First-principles data

1. Sn2Pd2La (C2/m): r2SCAN closest Pd–Sn contact distance 2.65 Å, closest La–Pd contact distance 3.34 Å
2. Al4Ni3Fe (P4/mmm): r2SCAN closest Ni–Al contact distance 2.47 Å, closest Fe–Al contact distance 2.56 Å
3. Sr2FeNbO6 (strontium iron niobate) (P4/mmm): r2SCAN+U closest Nb–O contact distance 1.95 Å, closest Fe–O contact distance 2.00 Å, closest Sr–O contact distance 2.81 Å
4. PdRuO4 (Cmmm): r2SCAN closest Ru–O contact distance 1.94 Å, closest Pd–O contact distance 2.00 Å
5. DyOI (P4/nmm): r2SCAN+rVV10 closest Dy–O contact distance 2.24 Å, closest Dy–I contact distance 3.34 Å
6. Mg5Pd4Au (P4/mmm): r2SCAN closest Mg–Pd contact distance 2.73 Å, closest Mg–Au contact distance 2.83 Å
7. Ba2Au3Sn4As (P-4m2): r2SCAN closest Au–Sn contact distance 2.73 Å, closest Sn–As contact distance 2.82 Å, closest Ba–Au contact distance 3.60 Å
8. IrK3Cl6 (P21/c): r2SCAN+rVV10 closest Ir–Cl contact distance 2.35 Å, closest K–Cl contact distance 2.98 Å